First-principles data

| formula | case | functional | length of the Zr–O bond to the leaving group [Å] | unsigned wavenumber of the imaginary mode [cm-1] |
|---|---|---|---|---|
| third transition state in the aqueous cleavage of the Zr-O bond of Zr(OSiH3)2(OH)-OSiH3 (a cluster model of a silicate of Zr) by F⁻ | 3 further explicit waters, etchant at 1 mol/L, a path on which the metal first binds the new group; at this point: Zr-O breaks | B3LYP-D4/C-PCM | 3.375 | 64 |